Calculated properties

Q: What does r²SCAN give for Ta7IrLaK7O24 (space group F222)?
A: The shear modulus is 120 GPa and the Young's modulus is 299 GPa.

Q: What does HSEsol give for Cd16Zn16OTe31 (space group Cmm2)?
A: The formation energy is -0.56 eV per atom.

Q: What does r2SCAN+U give for CaMnGeO5 (space group C2/c)?
A: The net magnetic moment is 0.00 μB per atom.

Q: What does rev-vdW-DF2 give for Sn2Sb (space group R-3m)?
A: The net magnetic moment is 0.00 μB per atom.

Q: What does DD-r2SCANH with spin-orbit coupling give for MgCaTe2 (space group Fd-3m)?
A: The theoretical band gap is 2.72 eV.

Task: estimate the r2SCANh result for GeSiS4 (space group I-4).
Answer: net magnetic moment 0.00 μB per atom

Q: What does HSE give for BaLiN (space group P42/mmc)?
A: The theoretical least direct gap is 0.52 eV.

Q: What does r2SCAN+U ΔSCF, scaled to measurement give for Ga2CaSrLi2N4 (space group P-1)?
A: The estimated energy of Ce³⁺'s lowest 4f-5d absorption is 2.06 eV.